DFT results

| Crystal | Case | Functional | Remark | log10(R_W(110)/R_Si$_3$N$_4$) for uptake at 250 °C | log10(R_W(110)/R_Si$_3$N$_4$) for uptake at 400 °C | log10(R_W(110)/R_Si$_3$N$_4$) for uptake at 550 °C |
|---|---|---|---|---|---|---|
| bare W(110) versus amorphous Si3N4 with 4.3 NH2 and 4.3 NH per nm² | initial uptake of MoCl5 after the inhibitor 2,2,6,6-tetramethyl-3,5-heptanedione (enol) (100 Pa; a full layer wherever it stays), precursor at 10 Pa | transition-state theory on r2SCAN+rVV10 (no better than guessing on published processes) | this method missed its lab check on sticking probabilities; first steps on ideal surfaces, not a film's selectivity; one patch of a glass that a learned potential made; the slab has a lower form; this approach missed its lab check on selectivity; uptake on Si3N4 may be too high; uptake on W(110) may be too high | 0.0 | 0.1 | 0.5 |